Computed values

cubic aluminum monophosphide (1 1 0) (d_slab = 11.6 Å) was studied in DFT (r2SCAN), where its ionization energy equals 6.0 eV.
Cd3Se2S (0 1 0) (Cmc21, orthorhombic) (d_slab = 11.0 Å) was studied in DFT (PBEsol), where its ionization energy equals 5.8 eV.